DFT (PBEsol) run on BaLuTe₂H (space group P4/mmm) finished: effective mass of electrons = 0.21 mₑ
r2SCAN+rVV10 run on Y3Ni4As4 (space group Immm) finished: formation energy from the elements = -1.05 eV per atom
DFT (PBEsol) run on C₃Si₂ (space group Imma) finished: formation energy from the elements = 0.46 eV per atom
r2SCAN meta-GGA run on Pd₂Ni₃GeSi₃ (space group Amm2) (remark: doubtful) finished: DOS near EF (about ±0.2 eV) = 0.321 states/eV per atom
r2SCAN+D3(BJ) run on sulfur(IV) oxide (space group Aea2), pressurized to 1 GPa finished: directionally averaged hole effective mass (harmonic mean) = 1.691 mₑ
DFT (PBEsol) run on UPdSb₂ (space group P4/nmm) finished: atomic volume = 21.8 A^3/atom
DFT (PBEsol) run on V₂Al (space group I4/mmm), in the unit cell of Nb₂Al finished: DOS near EF (about ±0.2 eV) = 1.249 states/eV per atom, average Fermi velocity = 2.133 10⁵ m/s, VRH shear modulus G = 47.90 GPa, Young's modulus E in the Hill approximation = 111.5 GPa, C11 = 91.49 GPa, C12 = 38.35 GPa
PET-MAD-S 1.6 (machine-learned potential) run on CaYPd₂Sn₂ (space group P3̄m1) finished: lowest zone-centre optic mode frequency (negative when imaginary) = 12.34 1/cm